1. AlNi₂O₆Ta (space group R3, no. 146), (101̄7)-oriented surface: r²SCAN+U surface energy 1.25 J/m²
2. As₂MnO₄ (space group P4₂/mbc, no. 135): r²SCAN+U shear modulus 22 GPa, Young's modulus 59 GPa
3. As₂HfMg (space group P3̄m1, no. 164): r2SCAN density 7.13 g/cm³, cohesive energy 4.44 eV/atom, states at Fermi level 0.181 per eV per atom
4. BiHf₆Te (space group P4/mmm, no. 123): r2SCAN shear modulus 43 GPa, Young's modulus 114 GPa
5. Zr23O4N28 (space group P-43m), no spin: r2SCAN energy of formation -1.96 eV per atom
6. IrZn (space group C2/m, no. 12), treated as non-magnetic: r2SCAN energy of formation -0.24 eV per atom
7. Li2Ba2SrCaSi2N6 (space group Cc): r2SCAN volume 15.6 Å³ per atom
8. LiN₅Sc₂Ti₂ (space group C2, no. 5), ion: Cu, by: interstitial, directions: 1: HSE06 (on a learned potential's structures, which DFT didn't relax again where its forces were small, with any size correction from that potential's own relaxations, and in HSE06's lattice) migration barrier for interstitial Cu along the easiest path, by HSE06 2.98 eV
9. Zr3GaO (space group Cmcm): r2SCAN shear modulus 78 GPa, Young's modulus 199 GPa
10. CaLaAl2O5F (space group Pmma): r2SCAN hole self-trapping energy 0.52 eV, depth of the self-trapped hole's level 1.54 eV
11. Zr3Al (space group I4/mmm): r2SCAN net moment 0.00 μB per atom
12. La₂Pd₂S₅ (space group P4₂/m, no. 84): HSE06 calculated least direct gap 2.08 eV